alpha-Al2O3, tungsten replacing aluminum (W(Al)), total magnetic moment 3 μB for q = 0 and 2 μB for q = -1 by DD-r2SCAN (remark: a lower state was found; such values missed their lab check) → relaxation energy (charge 0, from the geometry of charge -1) 1.45 eV, Huang Rhys factor (charge 0, from the geometry of charge -1) 26, effective phonon energy (charge 0, along the 0/-1 configuration coordinate) 47 meV, relaxation energy (charge -1, from the geometry of charge 0) 1.24 eV, Huang Rhys factor (charge -1, from the geometry of charge 0) 23, effective phonon energy (charge -1, along the 0/-1 configuration coordinate) 43 meV
rutile SnO2 (P42/mnm, no. 136), bismuth replacing tin (Bi(Sn)), total magnetic moment 1 μB for q = 0 and 0 μB for q = -1 by DFT-r2SCAN (remark: such values missed their lab check) → relaxation energy (charge 0, from the geometry of charge -1) 0.66 eV, Huang Rhys factor (charge 0, from the geometry of charge -1) 12, effective phonon energy (charge 0, along the 0/-1 configuration coordinate) 47 meV, relaxation energy (charge -1, from the geometry of charge 0) 0.58 eV, Huang Rhys factor (charge -1, from the geometry of charge 0) 10, effective phonon energy (charge -1, along the 0/-1 configuration coordinate) 45 meV
3C-SiC, zinc replacing silicon (Zn(Si)), total magnetic moment 3 μB for q = +1 and 2 μB for q = 0 by DFT-r2SCAN (remark: such values missed their lab check) → relaxation energy (charge +1, from the geometry of charge 0) 0.21 eV, Huang Rhys factor (charge +1, from the geometry of charge 0) 3.8, effective phonon energy (charge +1, along the +1/0 configuration coordinate) 42 meV, relaxation energy (charge 0, from the geometry of charge +1) 0.20 eV, Huang Rhys factor (charge 0, from the geometry of charge +1) 3.3, effective phonon energy (charge 0, along the +1/0 configuration coordinate) 46 meV
beta-Si3N4, vacancy–hydrogen defect pair (V(Si)–H(i)), net magnetization 0 μB (q = -1), 1 μB (q = -2), metastable geometry for q = -2 by DFT-r2SCAN (remark: one charge is never the lowest (negative U); such values missed their lab check) → relaxation energy (charge -2, from the geometry of charge -1) 3.13 eV
zincblende InP, indium on the phosphorus site (In(P)), total magnetic moment 3 μB for q = +1 and 2 μB for q = 0 by HISS (remark: such values missed their lab check) → relaxation energy (charge +1, from the geometry of charge 0) 0.27 eV, Huang Rhys factor (charge +1, from the geometry of charge 0) 18, effective phonon energy (charge +1, along the +1/0 configuration coordinate) 14 meV, relaxation energy (charge 0, from the geometry of charge +1) 0.30 eV, Huang Rhys factor (charge 0, from the geometry of charge +1) 17, effective phonon energy (charge 0, along the +1/0 configuration coordinate) 16 meV
monoclinic ZrO2 (P21/c), C on O's site, on the O site with 4 Zr neighbours at a mean 2.21 Å, net spin 0 μB at charge 0 and 1 μB at charge -1, in a metastable form at charge 0 by DFT-HSE06 (remark: one charge is never the lowest (negative U); a lower electronic state was found; from an extrapolated curve; such values missed their lab check) → relaxation energy (charge -1, from the geometry of charge 0) 3.90 eV
diamond cubic Si, substitutional platinum (Pt(Si)) by r2SCAN with HSE06 band edges (remark: not converged with the cell's size; unreliable, as a larger cell changes the relaxation energy greatly) → relaxation energy (electron capture at charge +1) 0.17 eV
cubic diamond (C), substitutional silver (Ag(C)), total magnetic moment 2 μB for q = +1 and 3 μB for q = 0 by DFT-HSE06 (remark: the spin is unsure; such values missed their lab check) → relaxation energy (charge +1, from the geometry of charge 0) 0.16 eV, Huang Rhys factor (charge +1, from the geometry of charge 0) 4.5, effective phonon energy (charge +1, along the +1/0 configuration coordinate) 36 meV, relaxation energy (charge 0, from the geometry of charge +1) 0.15 eV, Huang Rhys factor (charge 0, from the geometry of charge +1) 4.4, effective phonon energy (charge 0, along the +1/0 configuration coordinate) 34 meV
beta-Ga2O3 (C2/m, no. 12), titanium–vacancy defect pair (Ti(Ga)–V(O)), mean bond lengths 2.00 Å to the 6 O neighbours of the Ga site and 2.01 Å to the 4 Ga neighbours of the O site, net magnetization 1 μB at charge +2 and 0 μB at charge +1, metastable configuration of charge +1 by DD-r2SCAN (remark: one charge is never the lowest (negative U); it has rearranged away from the named sites; the pair isn't bound at some charges; such values missed their lab check) → relaxation energy (charge +2, from the geometry of charge +1) 1.63 eV
hexagonal La2O3 (P-3m1, no. 164), nitrogen replacing oxygen (N(O)), net magnetization 1 μB (q = +6), 0 μB (q = +5), metastable geometry for q = +5 by DFT-r2SCAN (remark: it has rearranged away from the named sites; one charge is never the lowest (negative U); an unsure charge correction; one charge would lose its carrier to a band; from an extrapolated curve; such values missed their lab check) → relaxation energy (charge +6, from the geometry of charge +5) 2.20 eV
zincblende ZnS, scandium replacing zinc (Sc(Zn)), total magnetic moment 0 μB for q = +1 and 1 μB for q = 0 by DFT-HSE06 (remark: such values missed their lab check) → relaxation energy (charge +1, from the geometry of charge 0) 0.35 eV, Huang Rhys factor (charge +1, from the geometry of charge 0) 11, effective phonon energy (charge +1, along the +1/0 configuration coordinate) 29 meV, relaxation energy (charge 0, from the geometry of charge +1) 0.34 eV, Huang Rhys factor (charge 0, from the geometry of charge +1) 11, effective phonon energy (charge 0, along the +1/0 configuration coordinate) 29 meV
alpha-quartz SiO2 (P3221), C on O's site next to interstitial Cu, net spin 1 μB at charge 0 and 0 μB at charge -1, in a metastable form at charge 0 by DFT-r2SCAN (remark: such values missed their lab check) → relaxation energy (charge 0, from the geometry of charge -1) 1.10 eV, relaxation energy (charge -1, from the geometry of charge 0) 1.21 eV
ordered Hf0.5Zr0.5O2 (Pc, no. 7), nitrogen interstitial (N(i)), total magnetic moment 1 μB for q = -2 and 0 μB for q = -3 by DFT-HSE06 (remark: one charge is never the lowest (negative U); the same atoms are lower as another defect; such values missed their lab check) → relaxation energy (charge -2, from the geometry of charge -3) 1.48 eV, Huang Rhys factor (charge -2, from the geometry of charge -3) 44, effective phonon energy (charge -2, along the -2/-3 configuration coordinate) 29 meV, relaxation energy (charge -3, from the geometry of charge -2) 1.67 eV, Huang Rhys factor (charge -3, from the geometry of charge -2) 46, effective phonon energy (charge -3, along the -2/-3 configuration coordinate) 32 meV
wurtzite GaN (P63mc), Ca on Ga's site next to Cd on Ga's site, net spin 0 μB at charge 0 and 1 μB at charge -1 by DD-r2SCAN (remark: the spin is unsure; may be a broken-symmetry spin state; from an extrapolated curve; such values missed their lab check) → relaxation energy (charge 0, from the geometry of charge -1) 0.51 eV, Huang Rhys factor (charge 0, from the geometry of charge -1) 14
wurtzite AlN, calcium–hydrogen defect pair (Ca(Al)–H(i)), net magnetization 0 μB (q = 0), 1 μB (q = -1), metastable geometry for q = -1 by DFT-r2SCAN (remark: one charge is never the lowest (negative U); from an extrapolated curve; such values missed their lab check) → relaxation energy (charge -1, from the geometry of charge 0) 1.82 eV
c-In2O3, selenium replacing oxygen (Se(O)), total magnetic moment 1 μB for q = +1 and 0 μB for q = 0 by DFT-HSE06 (remark: one charge is never the lowest (negative U); such values missed their lab check) → relaxation energy (charge +1, from the geometry of charge 0) 0.89 eV, Huang Rhys factor (charge +1, from the geometry of charge 0) 39, effective phonon energy (charge +1, along the +1/0 configuration coordinate) 19 meV, relaxation energy (charge 0, from the geometry of charge +1) 1.27 eV, Huang Rhys factor (charge 0, from the geometry of charge +1) 51, effective phonon energy (charge 0, along the +1/0 configuration coordinate) 22 meV
HfO2 (Pca21), C on O's site, on the O site with 3 Hf neighbours at a mean 2.10 Å, net spin 0 μB at charge 0 and 1 μB at charge -1, in a metastable form at charge -1 by DFT-r2SCAN (remark: a lower electronic state was found; such values missed their lab check) → relaxation energy (charge 0, from the geometry of charge -1) 1.11 eV
diamond-cubic Ge (Fd-3m), Al on Ge's site next to In on Ge's site, net spin 0 μB at charge 0 and 1 μB at charge -1 by DD-r2SCAN (remark: the pair isn't bound at some charges; such values missed their lab check) → relaxation energy (charge 0, from the geometry of charge -1) 0.02 eV, Huang Rhys factor (charge 0, from the geometry of charge -1) 1.4, effective phonon energy (charge 0, along the 0/-1 configuration coordinate) 15 meV, relaxation energy (charge -1, from the geometry of charge 0) 0.09 eV, Huang Rhys factor (charge -1, from the geometry of charge 0) 4.4, effective phonon energy (charge -1, along the 0/-1 configuration coordinate) 19 meV
InGaZnO4 (P2/m, no. 10), aluminum–fluorine defect pair (Al(Ga)–F(i)), no cation disorder, net spin moment per supercell 3 μB in charge state +2 and 2 μB in charge state +1 by DD-r2SCAN (remark: the same atoms are lower as another defect; from an extrapolated curve; such values missed their lab check) → relaxation energy (charge +2, from the geometry of charge +1) 1.14 eV, Huang Rhys factor (charge +2, from the geometry of charge +1) 40
sinoite (Si2N2O), chromium replacing silicon (Cr(Si)), total magnetic moment 3 μB for q = -3 and 4 μB for q = -4 by HISS (remark: one charge is never the lowest (negative U); the same atoms are lower as another defect; the spin is unsure; an unsure charge correction; such values missed their lab check) → relaxation energy (charge -3, from the geometry of charge -4) 0.88 eV, Huang Rhys factor (charge -3, from the geometry of charge -4) 15, effective phonon energy (charge -3, along the -3/-4 configuration coordinate) 47 meV, relaxation energy (charge -4, from the geometry of charge -3) 0.85 eV, Huang Rhys factor (charge -4, from the geometry of charge -3) 15, effective phonon energy (charge -4, along the -3/-4 configuration coordinate) 45 meV
rocksalt MgO, carbon replacing oxygen (C(O)), net magnetization 1 μB (q = +3), 2 μB (q = +2), metastable geometry for q = +2 by DFT-HSE06 (remark: it has rearranged away from the named sites; one charge is never the lowest (negative U); a lower electronic state was found; such values missed their lab check) → relaxation energy (charge +3, from the geometry of charge +2) 1.53 eV, Huang Rhys factor (charge +3, from the geometry of charge +2) 37, effective phonon energy (charge +3, along the +3/+2 configuration coordinate) 35 meV, relaxation energy (charge +2, from the geometry of charge +3) 1.56 eV, Huang Rhys factor (charge +2, from the geometry of charge +3) 35, effective phonon energy (charge +2, along the +3/+2 configuration coordinate) 38 meV